First-principles data

Y3SbTe2 (space group I4/mmm, #139) by r2SCAN+rVV10 => magnetic moment per atom 0.0 Bohr magnetons per atom
Mg2SeS (space group R3m, #160) by r2SCAN+rVV10 => magnetic moment per atom 0.0 Bohr magnetons per atom
SrGaGe2 (space group P-3m1) by r2SCAN meta-GGA => magnetic moment per atom 0.0 Bohr magnetons per atom
SnZrTe (space group P4/nmm, #129) by r2SCAN meta-GGA => magnetic moment per atom 0.0 Bohr magnetons per atom